First-principles data

When an O atom (bonded to 4 Zn; 3.13 Å from the defect) at an O vacancy (charge 0; the missing O was bonded to 1 In, 1 Ga and 1 Zn; nearest metals Ga at 1.7 Å, Zn at 1.8 Å, In at 2.4 Å, Zn at 3.2 Å and In at 3.4 Å) in amorphous-phase InGaZnO4 is calculated with LAK on r²SCAN geometries (remark: such values missed their lab check; a learned potential made the glass), the ¹⁷O quadrupole coupling C_Q (eQV_zz/h) is -1.66 MHz. We ran r²SCAN with semicore states on an O atom (bonded to 4 Ga at 1.98 to 2.15 Å) in amorphous-phase Ga2O3 (defect-free, quenched sample 2) (remark: such values missed their lab check; a learned potential made the glass; the sign means little, as η is near 1) and found that its ¹⁷O quadrupole coupling C_Q (eQV_zz/h) is 2.65 MHz.